compound  symmetry  case  functional  remark  result
Sc5PSe4  I4/m  -0.8% uniaxial strain along [100]  vdW-DF-cx  -  density of states within about 0.2 eV of the Fermi level 0.501 states/eV per atom
Ba₂Sc₂O₅  Pbam, No. 55  at 8 GPa  DFT-PBEsol  -  calculated smallest direct gap 3.007 eV
NbMoWPt2Si6  P1  P1 order with 100% unlike pairs  HSEsol  doubtful: the average over energy may be far from the value at the Fermi level itself, and can even change the other way  density of states within about 0.4 eV of the Fermi level 0.354 states/eV per atom
Sc₂FeC₂  C2/m, No. 12  -  AM05  doubtful: it includes the strain energy of another functional's geometry  formation energy -0.4 eV/atom
BaCaZnSe₃  P1, No. 1  P1 order with 67% unlike pairs  DFT-r2SCAN  -  density 4.609 g/cm³; mean distance to the nearest neighbour 2.673 Å; lattice constant a 7.191 Å; lattice constant b 8.446 Å; lattice constant c 12.61 Å
Sc₂Pd₆B  Fm-3m, No. 225  -  WC  -  density of states within about 0.2 eV of the Fermi level 0.710 states/eV per atom
Cu₄ZrS₄  I-42m, No. 121  -  PBE0-1/3  -  onset of strong absorption (10 per μm) 4.522 eV; reflectance at 589 nm 19.53 %; refractive index at 589 nm 2.584; extinction coefficient at 589 nm 0.000; refractive index at 193 nm 1.883; extinction coefficient at 193 nm 1.663
K₂Ba₂SbBi  P4mm, No. 99  -  BLYP  -  volume 55 Å³/atom
ZrSnPtSe₃Te₃  Cm, No. 8  +2.4% biaxial strain in the (100) plane  r2SCAN+D3(BJ)  -  density of states within about 0.4 eV of the Fermi level 0.203 states/eV per atom; energy relative to the unstrained cell 10.37 meV/atom; mean in-plane stress, positive in tension 2.547 GPa
GaB₂N₂As  Fmm2, No. 42  -  r2SCAN+rVV10  -  formation energy -0.4 eV/atom
infinite-layer CaFeO₂  P4/mmm, No. 123  at 4 GPa  DFT-r2SCAN  -  net magnetic moment 0.9 μB/atom
Co4Cu3  I4/mmm  on the lattice of Co4Pt3  PBEsol+DMFT  -  largest lasting moment of a d shell in the paramagnet 1.483 μB; largest instantaneous moment of a d shell 1.829 μB; mass enhancement of the quasiparticles 6.154